With r2SCAN+rVV10, we obtain for TiIrGe [P63/mmc] a DOS within ~0.4 eV of EF of 0.571 states/eV per atom.
Calculations on Hf4PdCu [Cmmm] with r2SCAN+D3(BJ)-ATM yield a DOS within ~0.4 eV of EF of 0.591 states/eV per atom.
Calculations on a neutral C vacancy (site 3 of 3) in Zr6C5 [C2/m] (33-atom cell) with GGA-PBEsol yield a DOS within ~0.4 eV of EF of 0.343 states/eV per atom.
With HSE03, we obtain for Ge substituting for Si in IrPtSi [F-43m] (1 in 8) a DOS within ~0.4 eV of EF of 0.270 states/eV per atom.